First-principles data

- product complex of the gas-phase protolysis Ru(EtCp)(dmpd) + HCl → Ru(EtCp)Cl + Hdmpd, singlet; Hdmpd: 2,4-dimethyl-1,3-pentadiene, dmpd: 2,4-dimethylpentadienyl: PW6B95-D3(BJ)//ωB97X-D3(BJ) (remark: not checked against measurements) H_rel (298 K, separated reactants as zero) -62.9 kJ mol⁻¹
- the reactant complex of the gas-phase ligand exchange RuOF4 + AlCl3 → RuOClF3 + AlCl2F, singlet: r2SCAN-D4//ωB97X-D3(BJ) (remark: not checked against measurements) H_rel (298 K, separated reactants as zero) -78.1 kJ mol⁻¹
- the product complex of the gas-phase protolysis IrF6 + HN(CH3)2 → Ir(N(CH3)2)F5 + HF, quartet: r2SCAN-D4//ωB97X-D3(BJ) (remark: not checked against measurements; strong spin-orbit coupling is left out) H_rel (298 K, separated reactants as zero) -157.8 kJ mol⁻¹
- reaction intermediate along the gas-phase insertion pathway from SiH2Cl2 and SiH2 to SiH3SiHCl2, 2S+1 = 1, bonds present: old and new, off-path structure: r2SCAN-D4//ωB97X-D3(BJ) (remark: not checked against measurements) H_rel (298 K, separated reactants as zero) -106.8 kJ mol⁻¹